Calculated properties

Crystal; Space group; Method; Result; lab value
B2 Ba2 Ca1 O6; R3̄m, rhombohedral; r2SCAN; "D_calc 4.707 g/cm³; mean nearest-neighbour (NN) spacing 1.729 angstrom; a 5.501 angstrom; unit-cell edge length c 17.46 angstrom; average Ca-site bond length (6 nearest neighbors) 2.313 angstrom"; -
K2Pd2PtTe4; C2/m; HSE06; "D_calc 5.824 g/cm³; mean nearest-neighbour (NN) spacing 2.874 angstrom; a 6.931 angstrom; b lattice parameter 14.07 angstrom; unit-cell edge length c 6.536 angstrom; conventional unit cell angle β 116.9 degrees"; -
C1 Ge1 Sn2; R3m, rhombohedral; r2SCAN; "D_calc 6.064 g/cm³; mean nearest-neighbour (NN) spacing 2.344 angstrom; a 3.942 angstrom; unit-cell edge length c 39.33 angstrom; Sn-site bond distance averaged over the first neighbor shell 2.396 angstrom"; -
ε-NiIn; -; r2SCAN; "D_calc 8.462 g/cm³; mean nearest-neighbour (NN) spacing 2.619 angstrom; a 5.219 angstrom; unit-cell edge length c 4.331 angstrom; average Ni-site bond length (10 nearest neighbors) 2.621 angstrom"; a = 5.2, c = 4.34 Å (ε, B35, phase stable below 840 C)
Ga4 Se1 Te5; R3̄m, rhombohedral; r2SCAN+rVV10; "D_calc 6.327 g/cm³; mean nearest-neighbour (NN) spacing 2.739 angstrom; a 3.978 angstrom; unit-cell edge length c 57.23 angstrom; average Ga-site bond length (6 nearest neighbors) 2.805 angstrom"; -
K1 La1 Rb1 S4 Y1; P2/m, monoclinic; r2SCAN; "D_calc 3.498 g/cm³; mean nearest-neighbour (NN) spacing 2.932 angstrom; a 7.249 angstrom; b lattice parameter 4.185 angstrom; unit-cell edge length c 7.901 angstrom; conventional unit cell angle β 107.9 degrees"; -
CaInSCl; R3m; r2SCAN+rVV10; "D_calc 3.336 g/cm³; mean nearest-neighbour (NN) spacing 2.797 angstrom; a 3.976 angstrom; unit-cell edge length c 24.26 angstrom; average In-site bond length (3 nearest neighbors) 2.904 angstrom"; -
Sb2 Sn1 Sr1 Zn1; Cmc2₁, orthorhombic; PBEsol; "D_calc 6.095 g/cm³; mean nearest-neighbour (NN) spacing 2.906 angstrom; average Sr-site bond length (11 nearest neighbors) 3.531 angstrom"; -